Calculated properties

Q: What does HSE06 ΔSCF on r2SCAN+rVV10 geometries give for a surface N atom (bonded to H and 2 Si; 0.3 Å below the adsorbate-free surface's top heavy atom) beside reacted MeOH (split into CH3O (on Si) and H (on N)) on clean β-Si₃N₄(0001) slab (surface concentration Γ = 0.67 nm⁻²) (remark: its lab check passed, but had no case like this; the surface is metastable, as it has a lower form; other products may be lower)?
A: The core-level N 1s binding energy (from the vacuum level of the adsorbate-free surface, calibrated to one measured line) is 403.42 eV and the core-level N 1s binding-energy shift (relative to the substrate's own line) is 0.76 eV.

Q: What does r2SCAN ΔSCF on r2SCAN+rVV10 geometries give for an N atom (in C6H19GaHfN3O2; bonded to 2 C and Hf; one of 3 alike) of the adsorbed product of the step Ga-O-H* + Hf(NMe2)4 → Ga-O-Hf(NMe2)3* + HNMe2 (earlier: GaMe3 binds at O-H and loses Me as CH4, then H2O replaces the grafted group's Me with OH, releasing CH4 (twice)) on α-cristobalite SiO₂ (101) with silanol number α_OH = 4.9 nm⁻² (single silanols) (surface concentration Γ = 0.61 nm⁻²) (remark: its lab check passed, but had no case like this; the product may have lower forms)?
A: The core-level N 1s binding energy (from the vacuum level of the adsorbate-free surface, calibrated to one measured line) is 403.31 eV.

Q: What does HSE06 ΔSCF on r2SCAN+rVV10 geometries give for an N atom (bonded to 2 C, and to Hf of the surface) of intact adsorbed imidazole on amorphous HfO₂ with 6.7 OH groups/nm² (surface concentration Γ = 0.84 nm⁻²) (remark: its lab check passed, but had no case like this; one small patch, and a learned potential made the glass)?
A: The core-level N 1s binding energy (from the vacuum level of the adsorbate-free surface, calibrated to one measured line) is 404.10 eV.